HSE06 run on MnHfCl6 (space group R-3) finished: calculated minimum direct energy gap = 4.51 eV, calculated fundamental gap including spin–orbit effects = 4.48 eV
r²SCAN run on NdAl2Ge2 (space group P-3m1) finished: avg. Bader vol. (Nd) = 21.4 Å3, avg. Bader vol. (Al) = 9.5 Å3, avg. Bader vol. (Ge) = 34.1 Å3
r²SCAN run on CrRh6Al5 (space group Immm) finished: avg. Bader vol. (Cr) = 9.8 Å3, avg. Bader vol. (Rh) = 20.7 Å3, avg. Bader vol. (Al) = 5.2 Å3
HSE06 run on Li3BaReN3 (space group R-3) finished: calculated energy gap = 1.46 eV
r2SCAN+U+rVV10 run on K3Mo2Br9 (space group P63/m) (remark: elastically unstable) finished: calculated density = 3.90 g cm⁻³
r²SCAN run on MgRhP (space group Pnma) finished: modulus of rigidity = 60.1 GPa, E = 158 GPa, Poisson's ratio = 0.32, calculated density = 5.94 g cm⁻³, hydrostatic bulk modulus = 145 GPa, Ranganathan–Ostoja-Starzewski anisotropy index = 0.36
r2SCAN+rVV10 run on Cs2NpPu2Se6 (space group C2/m) finished: valence band effective density of states Nv at 300 K = 1.3e+21 cm^-3, spacing between the uppermost valence band and the next one of like spin = 0.00 eV, energy distance to the opposite-spin VBM = 1.20 eV
r²SCAN run on CrZn2Ga (space group P4/mmm) finished: L* = 80, CIELAB a* = -2, b* = -5, CIELAB chroma = 5